Simulation summary

When the recoil ejection of W from the surface of adsorbate-free W(211) (outermost W atom (8 W–W bonds to the surface) given a recoil energy of 10.59 eV along the outward normal, 0.98 nm² cell, 0 K, single trajectory) is calculated with r2SCAN molecular dynamics, the kinetic energy of the W along the normal (at 16.35 fs) is 8.99 eV, the kinetic energy of the W along the normal (at 35.12 fs) is 6.51 eV, the kinetic energy of the W along the normal (at 53.43 fs) is 4.80 eV, the kinetic energy of the W along the normal (at 79.5 fs) is 3.25 eV, the kinetic energy of the W along the normal (at 111.63 fs) is 2.07 eV and the kinetic energy of the W along the normal (at 147.63 fs) is 1.33 eV.